First-principles data

## Ti₂Cr₂C₃ (R3̄m), (101̄1) facet, 5.1 Å thick
PBEsol results
electronic density of states near the Fermi level (within about 0.2 eV): 0.669 states/eV per atom
DOS spin polarization near E_F: -10.11 %
maximum atom-resolved spin moment: 0.915 μB

## PtNiSb4 (P2/m), (110) surface, 12.6 Å film
HSE06 results
electronic density of states near the Fermi level (within about 0.2 eV): 0.196 states/eV per atom

## YAl, (001) film, ≈11 Å thick, Al → Ga substitution at the outermost Al sites
HISS results
electronic density of states near the Fermi level (within about 0.2 eV): 0.579 states/eV per atom

## Ta₂AuAl (P4/mmm), (1 1 0) facet, 8.1 Å thick
WC results
electronic density of states near the Fermi level (within about 0.2 eV): 0.577 states/eV per atom

## PtPd₂Ge₄ (R3̄m), (112̄0) facet, 5.9 Å thick
HSE06 results
electronic density of states near the Fermi level (within about 0.2 eV): 0.276 states/eV per atom

## Co4NiAl5 (P4/mmm), (110) surface, 6.0 Å film
r2SCAN results
electronic density of states near the Fermi level (within about 0.2 eV): 0.646 states/eV per atom

## BaAu2InSn (I-4m2), (100) surface, 4.6 Å film
HSEsol results
remark: doubtful
electronic density of states near the Fermi level (within about 0.2 eV): 0.461 states/eV per atom

## WMoCr (P4/nmm), (1 0 0) facet, 6.1 Å thick
HSE12s+SOC results
electronic density of states near the Fermi level (within about 0.2 eV): 0.553 states/eV per atom

## LaCoO₃ (Pnma), (0 0 1) facet, 8.1 Å thick
PBEsol results
electronic density of states near the Fermi level (within about 0.2 eV): 0.718 states/eV per atom
DOS spin polarization near E_F: -72.77 %
maximum atom-resolved spin moment: 1.605 μB

## YRu₂CP (Cmcm), (1 0 0) facet, 7.5 Å thick
SOGGA results
electronic density of states near the Fermi level (within about 0.2 eV): 0.717 states/eV per atom

## Heusler MnFe₂Ge, (1 1 0) facet, 6.0 Å thick
PBEsol results
remark: doubtful
electronic density of states near the Fermi level (within about 0.2 eV): 1.288 states/eV per atom
DOS spin polarization near E_F: 52.51 %
maximum atom-resolved spin moment: 2.891 μB

## FeIr₂Pd (R3m), (112̄0) facet, 8.1 Å thick
PBEsol results
electronic density of states near the Fermi level (within about 0.2 eV): 1.124 states/eV per atom
DOS spin polarization near E_F: 18.16 %
maximum atom-resolved spin moment: 2.866 μB

## SrCu2As2 (P4/nmm), (100) surface, 8.5 Å film
optPBE-vdW results
electronic density of states near the Fermi level (within about 0.2 eV): 0.508 states/eV per atom

## NbPd₃Zn₂ (P4/mmm), (1 1 0) facet, 6.0 Å thick
HSEsol results
electronic density of states near the Fermi level (within about 0.2 eV): 0.405 states/eV per atom

## PdCuAl₂ (Fm3̄m), (1 1 0) facet, 10.6 Å thick
r2SCAN results
remark: doubtful
electronic density of states near the Fermi level (within about 0.2 eV): 0.282 states/eV per atom

## Fe₃Ni₄Ga (I4/mmm), (1 0 0) facet, 5.3 Å thick
r2SCAN results
electronic density of states near the Fermi level (within about 0.2 eV): 0.747 states/eV per atom
DOS spin polarization near E_F: -60.82 %
maximum atom-resolved spin moment: 3.245 μB